Computed values

Q: What does PBEsol give for a neutral Ta-on-Ti antisite defect in Ta2TiO6 [P4_2/mnm, #136] (36 atoms/cell)?
A: The density of states within about 0.4 eV of the Fermi level is 0.342 states/eV per atom, the spin polarisation near the Fermi level is 4.40 %, the net spin moment of the cell is 0.207 μB and the largest spin moment on one atom is 0.105 μB.

Q: What does LDA give for the (11-20) surface of LaYGeSe [R3m, #160] (film thickness 8.4 Å) (remark: doubtful: it includes the strain energy of another functional's geometry)?
A: The surface energy is 1.26 J/m2.